wurtzite ZnO with Ca replacing Zn at the 180° domain wall on (21-30), IDB* domain wall, kink-to-kink distance 2½ cells, step carried by the kinks already present, charge state q = 0, planar defect density of 1 per 89 Å² of wall; HSE06 on r²SCAN+rVV10 geometries (remark: not checked against measurements); activation energy for the domain wall to step through the defect (easier direction) 0.377 eV; harder-direction activation barrier for a domain-wall step across the defect 0.383 eV; overall activation energy for the domain wall to cross the defect, easier direction 0.591 eV; overall DW propagation barrier across the defect site (harder direction) 0.622 eV; clean-wall barrier for an equal wall area 0.486 eV
amorphous Ga-Zn oxide (Ga:Zn = 1:5), Ga atom (with a share of the trapped electrons; neighbours O at 1.93, 1.96 and 2.03 Å; nearest metal Zn at 2.43 Å; 2.77 Å from the defect) at interstitial H (charge -1; as a hydroxyl; nearest metals Zn at 2.4 Å, Zn at 2.6 Å, Zn at 2.7 Å, Zn at 2.7 Å and Zn at 2.7 Å); r²SCAN ΔSCF (remark: not checked against measurements; a learned potential made the glass; metals trap two of the electrons, and in HSE06 such forms are almost never as stable as charge +1; includes a lasting rearrangement of the glass; without the cell's charged background, about 0.2 eV higher per unit of positive charge); Ga 2p binding energy relative to the average for gallium in the defect-free film -0.28 eV
baddeleyite-type hafnia, fluorine replacing oxygen next to indium replacing hafnium, charge +1, spin 1/2, on the O site with 3 Hf at a mean 2.08 Å, about C1 symmetry, nucleus: Hf with 7 O at 2.04 to 2.26 Å, 2.26 Å from the atom with the most spin; HSE06 (remark: the isotropic part lacks core polarization); isotropic component of the ¹⁷⁷Hf hyperfine tensor -13.1 MHz; ¹⁷⁷Hf anisotropic hyperfine parameter b (A∥ = a + 2b) -0.63 MHz
bare wurtzite ZnO(10-10), ordered monolayer of the carboxylic acid C5H10O2 (R-COOH → RCOO* + H*, R = butyl, H* on a surface anion), coverage 3.98 molecules nm⁻², 2 per surface cell; BEEF-vdW on rev-vdW-DF2 geometries (remark: not checked against measurements); grafting energy per molecule from the vapour onto the ungrafted surface (favourable when negative) -2.12 eV
gaseous Co(OOH)(CO)3; PBE0-D3(BJ)//ωB97X-D3(BJ); ΔEST (singlet minus triplet) 26.5 kJ mol⁻¹
SrZrO3 perovskite containing 1 zirconium vacancy and 2 oxygen vacancies per 8 formula units, minimum-energy configuration among those sampled, fully optimized, P1 symmetry, a ≤ b ≤ c in pseudocubic notation, monodomain, clamped-cell response at 0 K; PBEsol (remark: the same calculation in r2SCAN+rVV10 missed its lab check; the perovskite cell is partly reconstructed); average static dielectric constant 22.0; static dielectric constant along a 18.0; b-axis static dielectric constant 22.6; εc(0) 25.3
Si DB backed by three O atoms near the Si0.5Ge0.5(001)/SiO2 interface, Si0.5Ge0.5 strained to Si, 3.6 Å into the amorphous SiO2 from interface 2, total charge 0, reaction: Si-H + H′2 → Si-H′ + HH′; RPBE (remark: one path at one site in one model; an end point may not be fully relaxed; the same calculation in HSE06 missed its lab check); forward activation energy 2.18 eV
Ti(N(CH3)2)2Cl2 adsorbed on Al-terminated γ-TiAl(110) precovered with 3.7 CH3CH(CH2)CH3 per nm², 1.37 nm² cell; rev-vdW-DF2 (remark: the surface itself rearranges; may include a further rebuilding of the surface); maximum Ti-N bond length within the adsorbate 1.88 Å; maximum C-N bond length within the adsorbate 1.46 Å; maximum Ti-Cl bond length within the adsorbate 2.27 Å
2H-molybdenum disulphide, nitrogen replacing sulfur next to titanium replacing molybdenum, 2H polytype, at the measured lattice, charge -1, atom: N with 1 Ti at 1.97 Å and 2 Mo at 1.98 Å, part of the defect; PBEsol ΔSCF on r²SCAN geometries (remark: such values missed their lab check); N 1s XPS chemical shift vs. N on the S site (q = -1) -0.09 eV
non-crystalline In–Ga–Zn oxide with [In]:[Ga]:[Zn] = 4:1:1, O atom (bonded to 2 In and 1 Zn; 3.52 Å from the defect) at interstitial H (charge -1; as H on metal; nearest metals Ga at 1.6 Å, In at 2.0 Å, In at 3.1 Å, In at 3.3 Å and In at 3.4 Å); r²SCAN (remark: not checked against measurements; a learned potential made the glass; usually not the lowest form at this charge; includes a lasting rearrangement of the glass; without the cell's charged background, about 0.2 eV higher per unit of positive charge; with the core hole its sign may differ); O 1s XPS binding energy shift (initial-state approximation) referenced to the mean of all O sites in the defect-free film -0.71 eV; initial-state ΔBE(O 1s) vs. the same atom without the defect 0.06 eV
Al substituting for Zr near the a-ZrO2/a-Al2O3 interface, site in the amorphous ZrO2 film, 1.3 Å off interface 1, CN = 7 (O); HSE06 (remark: one site in one model; involves a charge at which the stack's own anions bond to each other; not converged with the cell's size; this method missed its lab check); effective correlation energy U for defect charge q = +1 1.36 eV; effective correlation energy U for defect charge q = 0 -1.43 eV
CH3 loss from Si(CH3)3(OC(CH3)(CHC(CH3)(O)))* to give Si(CH3)2(OC(CH3)(CHC(CH3)(O)))* and CH3* on Co(0001); harmonic transition-state theory on RPBE//rev-vdW-DF2 (remark: DFT didn't follow the whole path; the reactant is unbound in this method, so this means little); log10 of the rate constant of the forward reaction in s⁻¹ at 200 °C -4.7; log10 of the rate constant of the forward reaction in s⁻¹ at 300 °C -1.8; log10 of the rate constant of the forward reaction in s⁻¹ at 400 °C 0.2
a-Ga-Zn-O (cation ratio Ga:Zn = 2:1), O atom (bonded to 3 Ga; 2.70 Å from the defect) at an O vacancy with one H 2.6 Å away (charge -1; as H on metal; the missing O was bonded to 3 Ga; the metals nearest to the vacant site are Ga at 1.4 Å, Ga at 1.6 Å, Ga at 2.2 Å, Ga at 3.4 Å and Zn at 3.4 Å); r²SCAN (remark: not checked against measurements; a learned potential made the glass; metals trap two of the electrons; without the cell's charged background, about 0.2 eV higher per unit of positive charge; with the core hole its sign may differ); O 1s XPS binding energy shift (initial-state approximation) referenced to the mean of all O sites in the defect-free film -0.73 eV; initial-state ΔBE(O 1s) vs. the same atom without the defect -0.20 eV
the reaction SiH2I2* → SiHI2* + H* on Si-terminated PtSi(011) (axes b < a < c) precovered with 3.8 CH3 per nm², 1.58 nm² cell; rev-vdW-DF2 (remark: this method missed its lab check on clean surfaces' barriers); forward activation barrier from the adsorbed reactant 0.21 eV; reverse Ea relative to isolated adsorbed products 1.58 eV
bare (110)-oriented InAs surface, recoil ejection of In from the surface, In recoil perpendicular to and away from the surface, site 0.72 Å below the outermost atom, 3 In–As surface bonds, cell area 1.57 nm², 0 K; PBEsol on r²SCAN geometries (remark: not checked against measurements); single-point removal energy of neutral In with no geometry optimization 5.81 eV
beta-silicon nitride, vanadium replacing silicon, charge -2, spin 3/2, about Cs symmetry, nucleus: V with 4 N at 1.98 to 2.00 Å, part of the defect and with the most spin; DD-PBE0 on HSE06 geometries; site spin magnetisation (Voronoi-cell integration) 2.497 electrons